First-principles data

Compound	Symmetry	System	Theory	Remark	Result
diamond (C)	-	Al_C	DFT-r2SCAN	the spin is unsure	unpaired-electron count n_unp at a net charge of +1 2; unpaired-electron count n_unp at a net charge of 0 1; unpaired-electron count n_unp at a net charge of -1 0.0; Al site-projected magnetic moment inside the PAW augmentation sphere, defect charge +1 0.11 μB; Al site-projected magnetic moment inside the PAW augmentation sphere, defect charge 0 0.04 μB
cubic TiSrO3	Pm-3m, No. 221	Ni_Sr	DFT-r2SCAN	-	unpaired-electron count n_unp at a net charge of +2 0.0; unpaired-electron count n_unp at a net charge of +1 1; unpaired-electron count n_unp at a net charge of -1 1; Ni site-projected magnetic moment inside the PAW augmentation sphere, defect charge +1 0.88 μB; Ni site-projected magnetic moment inside the PAW augmentation sphere, defect charge -1 0.90 μB
monoclinic ZrO2	P21/c	interstitial Co	DFT-r2SCAN	a lower state may be missing	unpaired-electron count n_unp at a net charge of +4 3; unpaired-electron count n_unp at a net charge of +3 2; unpaired-electron count n_unp at a net charge of +2 1; unpaired-electron count n_unp at a net charge of 0 1; unpaired-electron count n_unp at a net charge of -1 0.0; Co site-projected magnetic moment inside the PAW augmentation sphere, defect charge +4 2.09 μB
α-CaF2	-	Sn_Ca	DFT-r2SCAN	-	unpaired-electron count n_unp at a net charge of +2 0.0; unpaired-electron count n_unp at a net charge of 0 0.0; unpaired-electron count n_unp at a net charge of -2 0.0; unpaired-electron count n_unp at a net charge of -3 1; unpaired-electron count n_unp at a net charge of -4 0.0; Sn site-projected magnetic moment inside the PAW augmentation sphere, defect charge -3 0.34 μB
zinc-blende Ge0.5Si0.5	-	Li_Si	DFT-r2SCAN	the spin is unsure	unpaired-electron count n_unp at a net charge of 0 1; unpaired-electron count n_unp at a net charge of -2 1; Li site-projected magnetic moment inside the PAW augmentation sphere, defect charge 0 0.05 μB; Li site-projected magnetic moment inside the PAW augmentation sphere, defect charge -2 0.05 μB
2H-MoSe2	-	Ti_Mo	r2SCAN+rVV10	the spin is unsure	unpaired-electron count n_unp at a net charge of -1 1; unpaired-electron count n_unp at a net charge of -2 0.0; Ti site-projected magnetic moment inside the PAW augmentation sphere, defect charge -1 0.12 μB
2H-MoS2	P63/mmc, No. 194	F_S	r2SCAN+rVV10	-	unpaired-electron count n_unp at a net charge of +1 0.0; unpaired-electron count n_unp at a net charge of 0 1; unpaired-electron count n_unp at a net charge of -1 0.0; F site-projected magnetic moment inside the PAW augmentation sphere, defect charge 0 0.05 μB
diamond cubic Si	Fd-3m, No. 227	Al_i	DFT-r2SCAN	the spin is unsure; a lower state may be missing	unpaired-electron count n_unp at a net charge of +2 1; unpaired-electron count n_unp at a net charge of +1 0.0; Al site-projected magnetic moment inside the PAW augmentation sphere, defect charge +2 0.14 μB